Calculated properties

Q: What does HSE give for interstitial Re in diamond cubic Si (Fd-3m) (charge -1, spin 1, about Td symmetry, nucleus: Si with 4 Si at 2.35 to 2.38 Å and 1 Re at 2.71 Å, 2.71 Å from the atom with the most spin, mean of 6 alike) (remark: sensitive to the k-mesh)?
A: The integrated spin magnetization in the atom's Voronoi volume is 0.009 electrons, the s contribution to the site's PAW-sphere spin magnetisation is -0.003 electrons, the p-orbital spin population in the atom's PAW sphere is -0.012 electrons and the d-projected spin magnetization within the atom's PAW sphere is 0.008 electrons.

Task: estimate the r²SCAN on HSE06 geometries result for Si on C's site next to a vacancy of C in 4H-SiC (P63mc) (4H polytype, charge -1, spin 1/2, on the quasi-cubic site of C and the quasi-cubic site of C, about C1 symmetry, nucleus: C with 4 Si at 1.86 to 1.90 Å, 4.79 Å from the atom with the most spin).
Answer: integrated spin magnetization in the atom's Voronoi volume 0.019 electrons

Task: estimate the r²SCAN on HSE06 geometries result for a vacancy of Si next to interstitial Li in α-quartz SiO2 (P3221) (charge -2, spin 1/2, about C1 symmetry, nucleus: Si with 4 O at 1.60 to 1.64 Å, 1.6 Å from the atom with the most spin) (remark: HSE06, which gave the structure, may spread the hole too far).
Answer: integrated spin magnetization in the atom's Voronoi volume 0.002 electrons

Q: What does r²SCAN on HSE06 geometries give for a Mg–O defect pair (Mg(Si)–O(N)) in β-silicon nitride (P63/m) (charge 0, spin 1/2, on the N site with 3 Si at a mean 1.74 Å, about C1 symmetry, nucleus: Mg with 3 N at 1.91 to 2.00 Å and 1 O at 1.96 Å, part of the defect, 2.0 Å from the atom with the most spin)?
A: The integrated spin magnetization in the atom's Voronoi volume is -0.002 electrons.

Task: estimate the HSE result for interstitial Fe in monoclinic HfO2 (P21/c) (charge +1, spin 3/2, about Ci symmetry, nucleus: Fe with 4 O at 2.01 to 2.04 Å and 2 Hf at 2.48 Å, part of the defect and with the most spin).
Answer: integrated spin magnetization in the atom's Voronoi volume 2.934 electrons, s contribution to the site's PAW-sphere spin magnetisation 0.012 electrons, p-orbital spin population in the atom's PAW sphere 0.011 electrons and d-projected spin magnetization within the atom's PAW sphere 2.893 electrons